Calculated properties

## surface decomposition of MoCl3* to MoCl2* + Cl* on the Si termination of Mo3Si(110)
r²SCAN+rVV10//rev-vdW-DF2 results
remark: the same calculation in rev-vdW-DF2 missed its lab check; no saddle was found on the path
energy of the proposed path's top above the adsorbed reactant: 0.22 eV

## SiHI2(ads) → SiHI(ads) + I(ads) on Ni-terminated δ-Ni2Si(100) (axes b < a < c)
RPBE//rev-vdW-DF2 results
remark: no saddle was found on the path; further bonds break past the saddle
energy of the proposed path's top above the adsorbed reactant: 0.00 eV

## reaction Ru(tmm)(CO)3* → Ru(tmm)(CO)2* + CO* on Ru(0001) precovered with 7.5 H per nm², 1.59 nm² cell, tmm: trimethylenemethane
RPBE//rev-vdW-DF2 results
remark: an adsorbed state may be short-lived; no saddle, as the path falls straight to the products
energy of the proposed path's top above the adsorbed reactant: 0.03 eV

## reaction AlH(N(CH3)2)2* → Al(N(CH3)2)2* + H* on Al-terminated Al3Ta(110)
RPBE//rev-vdW-DF2 results
remark: no saddle was found on the path; the top lies below the separated reactants or products
energy of the proposed path's top above the adsorbed reactant: 0.67 eV
energy of the proposed path's top relative to the gas-phase reactant: -1.04 eV